AM05 run on tetragonal TiW2Mn (P4/nmm, no. 129) (remark: doubtful: it includes the strain energy of another functional's geometry) finished: formation energy per atom = -0.12 eV per atom
DFT (r2SCAN) run on orthorhombic Ca2AgIn (Pmma, no. 51) (remark: doubtful: it includes the strain energy of another functional's geometry) finished: formation energy per atom = -0.42 eV per atom
hybrid DFT (HSE06) run on Ba5Se2S2Te (Cm) finished: formation energy per atom = -2.22 eV per atom
DFT (r2SCAN) run on tetragonal K2TlFeO4 (I-4, no. 82) (remark: not the ground state) finished: formation energy per atom = -1.44 eV per atom
DFT (r2SCAN) run on triclinic ZnCd3Hg2S6 (P1, no. 1) finished: formation energy per atom = -0.65 eV per atom
DFT-PBEsol run on orthorhombic Ba5SSe4 (Immm, no. 71) finished: formation energy per atom = -2.09 eV per atom
rev-vdW-DF2 run on monoclinic Mo3VTe2Se6 (Pm, no. 6) finished: formation energy per atom = -0.56 eV per atom
optPBE-vdW run on tetragonal ZrAgAl (I4mm, no. 107) (remark: doubtful: it includes the strain energy of another functional's geometry) finished: formation energy per atom = -0.27 eV per atom
DFT-PBEsol run on orthorhombic Be2SbN3 (Cmc21, no. 36) finished: formation energy per atom = -0.49 eV per atom
DFT (r2SCAN) run on tetragonal TaGeSb (P4/nmm, no. 129) finished: formation energy per atom = -0.20 eV per atom
SOGGA run on Ta4CoIr5Al6 (I-42m) (remark: doubtful: it includes the strain energy of another functional's geometry) finished: formation energy per atom = -0.42 eV per atom
SOGGA run on monoclinic ScTi3Co4Ni4 (Cm, no. 8) (remark: doubtful: it includes the strain energy of another functional's geometry) finished: formation energy per atom = -0.34 eV per atom
DFT (r2SCAN) run on cubic HfCoNiGa (F-43m, no. 216) finished: formation energy per atom = -0.52 eV per atom
DFT-PBEsol run on tetragonal Fe4Ru8MgInGa2 (I4/mmm, no. 139) finished: formation energy per atom = 0.05 eV per atom
DFT (LDA) run on tetragonal WPt8 (I4/mmm, no. 139) (remark: doubtful: it includes the strain energy of another functional's geometry) finished: formation energy per atom = -0.20 eV per atom
hybrid DFT (HSE06) run on hexagonal La6AlTe2 (P-62m, no. 189) (remark: doubtful: it includes the strain energy of another functional's geometry) finished: formation energy per atom = -0.89 eV per atom
HSE06+D3(BJ) run on monoclinic NbV2S6 (Cm, no. 8) finished: formation energy per atom = -1.19 eV per atom
DFT (LDA) run on CaPb (P4/mmm) (remark: doubtful: it includes the strain energy of another functional's geometry) finished: formation energy per atom = -0.62 eV per atom [observed: formation enthalpy -28.6 kcal/mol (298 K)]
DFT-PBEsol run on orthorhombic BaSrAgCuO4 (Pmmm, no. 47) finished: formation energy per atom = -1.67 eV per atom
hybrid DFT (HSE06) run on Cs3Rb2CuBi2 (R-3m) finished: formation energy per atom = -0.37 eV per atom
r2SCAN+rVV10 run on Ni6BSn2 (Fm-3m) finished: formation energy per atom = -0.21 eV per atom
PET-OMAD-S (machine-learned potential) run on Nb2Te3 (P21/m) finished: formation energy per atom = -0.46 eV per atom
MACE-MPA-0 (machine-learned potential) run on tetragonal Ca2LaNi (P4mm, no. 99) finished: formation energy per atom = -0.09 eV per atom
DFT (r2SCAN) run on monoclinic PdRh2PtAg2 (C2/m, no. 12) finished: formation energy per atom = 0.10 eV per atom